Computed values

[DFT-PBEsol] Ta₅VC₆ (C2/m, monoclinic): density = 13.37 g cm⁻³, energy relative to the most stable decomposition products = 31 meV atom⁻¹, DOS(EF) = 0.34 per eV per atom
[r2SCAN+rVV10] Cd2ZnS3 (Imm2), neutral Cd vacancy: vacancy-induced Δμ_tot = 0.00 μB
[a search for surface states (r2SCAN)] GaAl₂N₃ (Cm, monoclinic), face: (0 1 0): theoretical surface band gap = 3.23 eV
[DD-RSH-CAM with spin-orbit coupling] orthorhombic K₃SbS₄: theoretical difference between the lowest direct and fundamental band gaps (E_dir − Eg) in DD-RSH-CAM = 0.00 eV
[r2SCAN+rVV10] ZnBeSe₂ (P-4m2, tetragonal): incompressibility = 74 GPa
[DFT-r2SCAN] TaNiGe (Pnma), (112) surface, no spin: surface energy per unit area = 2.03 J/m2
[DFT-r2SCAN] NaPd3Si2 (Imm2): total magnetic moment per atom = 0.00 Bohr magnetons per atom
[DFT-HSE06] ZrSnF₆ (R-3, rhombohedral): theoretical Eg = 5.62 eV